Calculated properties

* sodium plutonium fluoride (Na2PuF6) (#71): HSE06 hybrid DFT computed band gap E_g 3.56 eV
* La6As5 (C2/m): r²SCAN+rVV10 computed band gap E_g 0.00 eV
* PrOsPO (P4/nmm): HSE06 hybrid DFT (remark: 4f levels left out) computed band gap E_g 0.00 eV
* barium vanadium fluoride (Ba2V2F11) (#145): HSE06 hybrid DFT computed band gap E_g 1.91 eV
* Rb2Na2CmO4 (C2/m): r2SCAN meta-GGA computed band gap E_g 0.49 eV
* Mg-Ir-Ga compound MgIrGa4 (#12): r2SCAN meta-GGA computed band gap E_g 0.00 eV
* Sr-Cu compound Sr3Cu (#62): r2SCAN meta-GGA computed band gap E_g 0.00 eV
* rubidium silver manganese bromide (RbAgMn2Br8) (#147): HSE06 hybrid DFT computed band gap E_g 0.19 eV
* La-Fe-Co compound La2Fe2Co15 (#166): r2SCAN meta-GGA computed band gap E_g 0.00 eV
* aluminum fluoride (AlF3) (#65): r2SCAN meta-GGA computed band gap E_g 8.65 eV; vs experiment: AlF3 (R-3c): band gap = 11.0 eV (approximate value)
* nickel iron selenide (Ni3FeSe4) (#215): HSE06 hybrid DFT computed band gap E_g 0.05 eV
* Ta4Cr2C3P3 (#15): r2SCAN meta-GGA computed band gap E_g 0.00 eV